- Ru2ErBa3O9 (P6_3/mmc): DFT-r2SCAN ratio of bulk modulus to shear modulus 2.23, longitudinal wave speed cL 5.50 km/s, vt 2.91 km/s, Debye-averaged speed of sound 3.25 km/s, T_Debye 398 K, minimum phonon thermal conductivity 1.1 W/m·K
- BiGaSr2Sb (Pmmn): r²SCAN+rVV10 (remark: metallic, and in good metals electrons carry most of the heat) ratio of bulk modulus to shear modulus 1.97, longitudinal wave speed cL 3.10 km/s, vt 1.71 km/s, Debye-averaged speed of sound 1.90 km/s, T_Debye 176 K, minimum phonon thermal conductivity 0.35 W/m·K